Calculated properties

compound	symmetry	system	method	calculated largest spacing between adjacent energy levels near the Fermi level [eV]	calculated energy of the lowest unoccupied state relative to the highest occupied state [eV]
ordered Ga$_{0.2}$Al$_{0.8}$P$_{0.4}$As$_{0.6}$	Cm	In at the Al position (site 3 of 4), 1-in-12 replacement	r2SCAN+D3(BJ)-ATM	1.815	1.815
Ca$_2$SbAt	R-3m	-	DFT (LDA)	1.110	1.110